Simulation summary

rhombohedral In6O12W (R-3, No. 148), under biaxial strain of +1.6% in the (10-10) plane | r2SCAN meta-GGA (remark: doubtful) | hole effective mass m_h* harmonically averaged over directions 6.661 m_e
cubic Ag3HfLiTe4 (P-43m, No. 215) | DFT (PBEsol) | hole effective mass m_h* harmonically averaged over directions 0.421 m_e | arithmetic mean of the Voigt and Reuss shear moduli 11.74 GPa | polycrystalline Young's modulus (Hill) 31.52 GPa | C11 52.14 GPa | C12 24.06 GPa
SrSnSb2O8 (C2/m) | r2SCAN-L (remark: doubtful) | hole effective mass m_h* harmonically averaged over directions 2.592 m_e
tetragonal Br4Ge (I-42m, No. 121), P = 3 GPa | r2SCAN+D3(BJ)-ATM (remark: doubtful) | hole effective mass m_h* harmonically averaged over directions 0.827 m_e
LuAgO2 (P63/mmc), +2.25% shear strain between [0001] and [1-100] | r2SCAN meta-GGA (remark: doubtful) | hole effective mass m_h* harmonically averaged over directions 1.377 m_e
triclinic C4H8N10O8 (P-1, No. 2), +3% biaxial strain parallel to (001), zero out-of-plane strain | rVV10 (remark: doubtful) | hole effective mass m_h* harmonically averaged over directions 6.309 m_e
rhombohedral MgTe7Zn6 (R3m, No. 160), under biaxial strain of +0.75% in the (11-20) plane | DFT (PBEsol) | hole effective mass m_h* harmonically averaged over directions 0.217 m_e | energy relative to the unstrained structure 0.809 meV atom⁻¹ | ⟨σ_∥⟩ (tension positive) 0.671 GPa
tetragonal MgO4Sn3 (P4mm, No. 99), P = 1 GPa | r2SCAN+D3(BJ) | hole effective mass m_h* harmonically averaged over directions 0.958 m_e
rhombohedral Ge4S3SnTe2 (R3m, No. 160), under biaxial strain of +0.8% in the (0001) plane | TPSS | hole effective mass m_h* harmonically averaged over directions 0.388 m_e
tetragonal B3In2N5 (I-4m2, No. 119), P = 4 GPa | r2SCAN meta-GGA (remark: doubtful) | hole effective mass m_h* harmonically averaged over directions 0.515 m_e
hexagonal TeZn (P63mc, No. 186), under biaxial strain of +3% in the (11-20) plane | TASK | hole effective mass m_h* harmonically averaged over directions 0.326 m_e [experiment: unstrained TeZn (zincblende, F-43m): hole mass = 0.6 m_e]
C2H5O3Re (P21/c), at 6 GPa | r2SCAN+D3(BJ) (remark: doubtful) | hole effective mass m_h* harmonically averaged over directions 2.328 m_e
tetragonal AlLiSe4Zn2 (I-4, No. 82) | SCAN+rVV10 | hole effective mass m_h* harmonically averaged over directions 0.480 m_e
triclinic C11H8BrN3O (P-1, No. 2), P = 3 GPa | DFT-LDA | hole effective mass m_h* harmonically averaged over directions 1.752 m_e
tetragonal O3Sn2Zn (P4mm, No. 99) | DFT-LDA | hole effective mass m_h* harmonically averaged over directions 0.843 m_e
Al5P3As2 (C2) | DFT (PBEsol) | hole effective mass m_h* harmonically averaged over directions 0.303 m_e | arithmetic mean of the Voigt and Reuss shear moduli 43.18 GPa | polycrystalline Young's modulus (Hill) 110.0 GPa | polycrystalline Poisson's ratio ν (Hill average) 0.273 | Vickers hardness (empirical model) 6.521 GPa
Sr6TeS4Se (C2/m), at 0.5 GPa | DFT (PBEsol) | hole effective mass m_h* harmonically averaged over directions 0.478 m_e
orthorhombic Ag3PS4 (Pmn21, No. 31), -1.2% [010] uniaxial strain | GLLB-SC | hole effective mass m_h* harmonically averaged over directions 0.902 m_e
monoclinic Ge2LaMo2O16Y3 (C2, No. 5), under biaxial strain of +1.5% in the (010) plane | DFT (PBEsol) (remark: doubtful) | hole effective mass m_h* harmonically averaged over directions 3.847 m_e
triclinic C18H18Cl2N2O2 (P-1, No. 2) | r2SCAN+rVV10 (remark: doubtful) | hole effective mass m_h* harmonically averaged over directions 3.063 m_e
tetragonal KLi4Rb3Te4 (I4mm, No. 107) | DFT-LDA (remark: doubtful) | hole effective mass m_h* harmonically averaged over directions 0.698 m_e
Mo3Si5Ge (C2) | HSE12 (remark: doubtful) | hole effective mass m_h* harmonically averaged over directions 0.478 m_e
wurtzite MgSe (P63mc), -1.5% uniaxial strain along [11-20] | GLLB-SC | hole effective mass m_h* harmonically averaged over directions 0.692 m_e
orthorhombic S3Sr (Aea2, No. 41), +2.4% biaxial strain parallel to (001), zero out-of-plane strain | r2SCAN meta-GGA | hole effective mass m_h* harmonically averaged over directions 0.775 m_e | energy relative to the unstrained structure 6.556 meV atom⁻¹ | ⟨σ_∥⟩ (tension positive) 1.770 GPa